{"formula": "encounter complex of MoCl4 and CH3OH en route to the oxidative-addition product MoH(CH3O)Cl4 in the gas phase", "case": "spin multiplicity 3", "xc": "ωB97X-D3(BJ)", "S − S(separated reactants) at 298 K and 1 bar [J/(mol K)]": -145.3, "net Hirshfeld charge on the first reactant moiety [e]": -0.19, "sum of atomic spin populations over the first reactant": 1.96}
{"formula": "the aqueous cleavage of the Si-C bond of SiF3-CH3 (a cluster model of a low-k organosilicate) by HF2⁻", "case": "2 further explicit waters, etchant at 1 mol/L, associative path", "xc": "ωB97M-V/SMD//B3LYP-D4", "remark": "this method missed its lab check", "product complex (PC) electronic energy relative to infinitely separated reactants [kJ/mol]": -180.5}
{"formula": "amorphous SiO2 (OH/Si = 1/6, modeled as Si36O75H6)", "case": "one CO2 molecule, at rest in the deepest energy well of a single cell, centered 2.92 Å from the closest atom of the undisturbed matrix, with a closest contact of 2.23 Å between O and H", "xc": "r2SCAN+rVV10", "remark": "the glass is a bond-switching model", "total Bader charge of the molecule [e]": -0.01, "r_max (longest bond in the molecule) [angstrom]": 1.170, "max. atomic displ. (host atoms) [angstrom]": 0.39, "ΔE_strain of the amorphous host [eV]": 0.03}
{"formula": "protolysis reaction WF6(g) + (CH3)3CNH2(g) → W((CH3)3CNH)F5(g) + HF(g)", "xc": "ωB97M-V//ωB97X-D3(BJ)", "remark": "this method missed its lab check on transition metals' reaction enthalpies", "molar reaction enthalpy ΔrH at T = 298 K [kJ/mol]": 33.2, "ΔGr at 1 bar and 100 °C [kJ/mol]": 38.4, "ΔGr at 1 bar and 200 °C [kJ/mol]": 40.5, "ΔGr at 1 bar and 300 °C [kJ/mol]": 42.5, "ΔGr at 1 bar and 400 °C [kJ/mol]": 44.5}